CaAg₂Ge₂ (I4/mmm), relaxed using the r2SCAN functional | PBEsol + Boltzmann transport with a constant mean free path (remark: not checked against measurements) | transverse Lorentz-force magnetoresistance Δρ/ρ (mean over three axes, B × MFP = 100 T nm) 0.68 % | transverse Lorentz-force magnetoresistance Δρ/ρ (mean over three axes, B × MFP = 1000 T nm) 23 % | longitudinal orbital magnetoresistance Δρ/ρ at Bℓ = 100 T nm, averaged over three axes 0.29 % | longitudinal orbital magnetoresistance Δρ/ρ at Bℓ = 1000 T nm, averaged over three axes 11 %
Zr₅GeSb₃ (P6₃/mcm), relaxed using the r2SCAN functional | r2SCAN + spin-orbit coupling + Boltzmann transport with a constant mean free path (remark: not checked against measurements) | transverse Lorentz-force magnetoresistance Δρ/ρ (mean over three axes, B × MFP = 100 T nm) 4.1 % | transverse Lorentz-force magnetoresistance Δρ/ρ (mean over three axes, B × MFP = 1000 T nm) 92 % | longitudinal orbital magnetoresistance Δρ/ρ at Bℓ = 100 T nm, averaged over three axes 2.2 % | longitudinal orbital magnetoresistance Δρ/ρ at Bℓ = 1000 T nm, averaged over three axes 35 %
Rb2SbBr6 (Fm-3m), r2SCAN structure | HSE06 + Boltzmann transport with a constant mean free path (remark: not checked against measurements; without dispersion, so weakly bound layers or chains may lie too far apart) | transverse Lorentz-force magnetoresistance Δρ/ρ (mean over three axes, B × MFP = 100 T nm) 0.23 % | transverse Lorentz-force magnetoresistance Δρ/ρ (mean over three axes, B × MFP = 1000 T nm) 15 % | longitudinal orbital magnetoresistance Δρ/ρ at Bℓ = 100 T nm, averaged over three axes 0.41 % | longitudinal orbital magnetoresistance Δρ/ρ at Bℓ = 1000 T nm, averaged over three axes 19 %
La₂BiO₂ (I4/mmm), relaxed using the r2SCAN functional | PBEsol + Boltzmann transport with a constant mean free path (remark: not checked against measurements) | transverse Lorentz-force magnetoresistance Δρ/ρ (mean over three axes, B × MFP = 100 T nm) 0.63 % | transverse Lorentz-force magnetoresistance Δρ/ρ (mean over three axes, B × MFP = 1000 T nm) 23 % | longitudinal orbital magnetoresistance Δρ/ρ at Bℓ = 100 T nm, averaged over three axes 0.26 % | longitudinal orbital magnetoresistance Δρ/ρ at Bℓ = 1000 T nm, averaged over three axes 5.5 %
TaRhGe (Pnma), r²SCAN meta-GGA geometry, axes labelled c, a, b from longest to shortest | LAK + Boltzmann transport with a constant mean free path (remark: not checked against measurements) | transverse Lorentz-force magnetoresistance Δρ/ρ (mean over three axes, B × MFP = 100 T nm) 3.3 % | transverse Lorentz-force magnetoresistance Δρ/ρ (mean over three axes, B × MFP = 1000 T nm) 140 % | longitudinal orbital magnetoresistance Δρ/ρ at Bℓ = 100 T nm, averaged over three axes 1.1 % | longitudinal orbital magnetoresistance Δρ/ρ at Bℓ = 1000 T nm, averaged over three axes 22 %
NbBe₃ (R-3m), relaxed using the r2SCAN functional | HSE06 + Boltzmann transport with a constant mean free path (remark: not checked against measurements) | transverse Lorentz-force magnetoresistance Δρ/ρ (mean over three axes, B × MFP = 100 T nm) 1.7 % | transverse Lorentz-force magnetoresistance Δρ/ρ (mean over three axes, B × MFP = 1000 T nm) 58 % | longitudinal orbital magnetoresistance Δρ/ρ at Bℓ = 100 T nm, averaged over three axes 0.98 % | longitudinal orbital magnetoresistance Δρ/ρ at Bℓ = 1000 T nm, averaged over three axes 26 %
Zr₂Ag (I4/mmm), relaxed using the r2SCAN functional | r2SCAN + spin-orbit coupling + Boltzmann transport with a constant mean free path (remark: not checked against measurements) | transverse Lorentz-force magnetoresistance Δρ/ρ (mean over three axes, B × MFP = 100 T nm) 0.86 % | transverse Lorentz-force magnetoresistance Δρ/ρ (mean over three axes, B × MFP = 1000 T nm) 37 % | longitudinal orbital magnetoresistance Δρ/ρ at Bℓ = 100 T nm, averaged over three axes 0.53 % | longitudinal orbital magnetoresistance Δρ/ρ at Bℓ = 1000 T nm, averaged over three axes 18 %
NaLuPd₆O₈ (Pm-3), relaxed using the r2SCAN functional | r2SCAN + Boltzmann transport with a constant mean free path (remark: not checked against measurements; it has a gap, or nearly one, in some functional, so may be no metal) | transverse Lorentz-force magnetoresistance Δρ/ρ (mean over three axes, B × MFP = 100 T nm) 5.2 % | transverse Lorentz-force magnetoresistance Δρ/ρ (mean over three axes, B × MFP = 1000 T nm) 140 % | longitudinal orbital magnetoresistance Δρ/ρ at Bℓ = 100 T nm, averaged over three axes 2.0 % | longitudinal orbital magnetoresistance Δρ/ρ at Bℓ = 1000 T nm, averaged over three axes 23 %